DFT results

With PBEsol, we obtain for tetragonal HfTa₂Ge₂ [P4/mbm] a bulk modulus B of 186 GPa. Calculations on F substituting for B in Co2B [I4/mcm] (1 in 8) with LDA yield an electronic DOS in a window of about ±0.4 eV centered on the Fermi energy of 1.064 states/eV per atom, a spin polarization ratio near the Fermi energy of -58.76 %, a total magnetic moment per cell of 19.59 μB and a maximum atom-resolved spin moment of 1.442 μB. Calculations on cubic Pu₃Ga (111) [Pm3̄m] (5.1 Å thick film) with EV93 (remark: not the ground state) yield a work function of 2.65 eV. With r2SCAN+D3(BJ), we obtain for a substitutional Te impurity at the Se site (Te_Se) in hexagonal SbSeCl [P6₃mc] (substituted fraction x = 1/18) a substitutional energy of 0.22 eV. Calculations on tetragonal CaYRh₂ (110) [P4/mmm] (4.8 Å thick film) with r2SCAN yield a work function of 3.18 eV. Calculations on monoclinic NaAlSe₂ [C2/m] with TM yield a theoretical energy gap of 2.84 eV. Calculations on a neutral Ga vacancy (site 1 of 4) in Ga2AlPAs2 [P3m1] (48-atom cell, from the pure elements) with PET-OMat-S (machine-learned potential) yield a defect formation energy of 3.19 eV. With HSE06, we obtain for a substitutional N impurity at the O site (N_O) (site 1 of 3) in γ-Ti₃O₅ (substituted fraction x = 1/20) an electronic DOS in a window of about ±0.4 eV centered on the Fermi energy of 0.146 states/eV per atom. Calculations on rhombohedral Li₈IrO₆ [R3̄] with BLYP yield an electronic DOS in a window of about ±0.4 eV centered on the Fermi energy of 0.335 states/eV per atom, a spin polarization ratio near the Fermi energy of -43.91 % and a maximum atom-resolved spin moment of 0.629 μB. With r2SCAN, we obtain for a substitutional I impurity at the S site (I_S) in stannite Ag₂ZnSnS₄ (substituted fraction x = 1/16) a substitutional energy of 0.98 eV. With r2SCAN, we obtain for a substitutional Ga impurity at the Al site (Ga_Al) in trigonal BaLaAl₂Ge₂ [P3̄m1] (substituted fraction x = 1/8) a cell length a of 4.290 Å, a unit-cell parameter c of 9.779 Å, an average nearest-neighbor distance at the 3-coordinate dopant site of 2.532 Å and a change in average atomic volume of -0.034 %. Calculations on trigonal NiAgCu₂Al₆ (112̄0) [P3m1] (6.2 Å thick film) with PBEsol yield a γ_surf of 1.25 J m⁻². With optB88-vdW, we obtain for a neutral H interstitial defect (Hᵢ) in tetragonal Sc₄BiSb₂ [I4̄2d] (28-atom simulation cell) an electronic DOS in a window of about ±0.4 eV centered on the Fermi energy of 0.915 states/eV per atom. Calculations on orthorhombic Mo₂Co₅Rh [Amm2] with PBEsol yield a formation energy from the elements of -0.11 eV atom⁻¹. Calculations on hexagonal NbCu₂ (101̄0) [P6₃/mmc] (8.4 Å thick film) with r2SCAN+SOC yield a theoretical energy gap of 0.00 eV. Calculations on a substitutional Sr impurity at the Ba site (Sr_Ba) in cubic Ba₆HfO₈ [Fm3̄m] (substituted fraction x = 1/12) with r2SCAN yield a substitutional energy of -0.23 eV. With r2SCAN+D3(BJ), we obtain for a substitutional P impurity at the Te site (P_Te) (3-fold site) in rhombohedral Sb₄Te₃ [R3̄m] (substituted fraction x = 1/12) a theoretical E_LUMO − E_HOMO of 0.000 eV. With PBEsol, we obtain for Sn substituting for Al (next to 1 As and 3 P) in In2Al3P2As3 [Cm] (1 in 15) a substitutional energy of 1.65 eV. With PBEsol, we obtain for a substitutional S impurity at the Se site (S_Se) (6-fold site) in trigonal Nb₆SnSe₈ [P3̄] (substituted fraction x = 1/16) a substitutional energy of -0.65 eV. With MACE-MPA-0 (machine-learned potential), we obtain for monoclinic ZrNbSn₂Te₇Se [Pm] (remark: doubtful: it includes the strain energy of another functional's geometry) a mixing energy relative to ZrNbSn₂Te₈ and ZrNbSn₂Se₈ in the Pm structure of -8.063 meV/atom. With r2SCAN+D3(BJ), we obtain for monoclinic OsHBrCl₅ [Cm] a formation energy from the elements of -0.57 eV atom⁻¹. Calculations on rhombohedral FrRhF₆ (112̄0) [R3̄] (4.0 Å thick film) with HSE06 yield a maximum atom-resolved spin moment of 1.183 μB. Calculations on rhombohedral ordered K₀.₅Na₀.₅TcCl₆ [R3̄m] with r2SCAN yield an electronic DOS in a window of about ±0.4 eV centered on the Fermi energy of 0.867 states/eV per atom. Calculations on a sheet of Sb2STe2 [P2/m] (1 layer) with SG4 (remark: doubtful: it includes the strain energy of another functional's geometry) yield a formation energy from the elements of -0.11 eV atom⁻¹. With PBEsol, we obtain for Ga substituting for B in Mg2Ir5B2Ge [P4/mbm] (1 in 8) an electronic DOS in a window of about ±0.4 eV centered on the Fermi energy of 0.195 states/eV per atom. Calculations on a (100) slab of ScMnSi (approximately 8 Å thick, indexed in the ordered unit cell, with Fe on the outermost Mn sites) with HSE06 yield a theoretical energy gap of 0.00 eV. Calculations on monoclinic Sr₂Ag₂ZrS₅ [C2/m] with r2SCAN yield a V/N of 22.5 Å^3/atom. With r2SCAN, we obtain for tetragonal Mg₂FeRh₄Ge [P4/mmm] a cell length a of 4.276 Å and a unit-cell parameter c of 6.060 Å. Calculations on tetragonal MgTaN₂ [I4₁/amd] with r2SCAN+SOC yield an electronic DOS in a window of about ±0.2 eV centered on the Fermi energy of 0.200 states/eV per atom. With PBEsol, we obtain for a neutral Cu vacancy (V_Cu) (site 2 of 5) in orthorhombic LaCu₁₀In [Pmmm] (24-atom simulation cell) an electronic DOS in a window of about ±0.4 eV centered on the Fermi energy of 0.410 states/eV per atom. With GW (G0W0@r2SCAN), we obtain for PtS4F [P-1] a theoretical largest energy gap near the Fermi level of 2.635 eV and a theoretical E_LUMO − E_HOMO of 2.635 eV. With rVV10, we obtain for a sheet of Ni2PTe2 [P63/mmc] (2 layers) an electronic DOS in a window of about ±0.2 eV centered on the Fermi energy of 0.616 states/eV per atom.